Computed values

| Crystal | Space group | System | Functional | d_min(F-Mo) [Å] | Displacement of F from the ideal lattice site [Å] |
|---|---|---|---|---|---|
| cubic molybdenum | Im3̄m, No. 229 | Al-F complex (substitutional Al and off-center substitutional F on two Mo sites), cell with 108 lattice sites, actual separation 3.33 Å, nominal site separation 2.73 Å, 1 bridging host atom, F 5-fold coordinated to Mo | DFT-r2SCAN | 2.18 | 1.05 |